Sn at the Σ9 (114)[1$\bar{1}$0] symmetric tilt grain boundary in fcc Ir, areal solute density 0.8 atoms/nm²; r2SCAN (remark: this method missed its lab check; a lower structure may exist); minimum segregation energy over all sites, relative to the most stable bulk Ir site (negative if bound): -1.17 eV